Simulation summary

V11S20 in C2/m; DFT (r2SCAN); E_f -1.07 eV per atom
KSr2NClF in P3m1, (0001) surface; DFT (r2SCAN) (remark: may be polar); surface formation energy 0.57 J/m2